Computed values

HSE06 run on CsCl-type TlF in Pm-3m finished: magnetic moment = 0.00 μB per atom
r2SCAN run on CaEuZr2O6 (calcium europium zirconium oxide) in Pmc2_1, orthorhombic finished: calculated band gap = 0.58 eV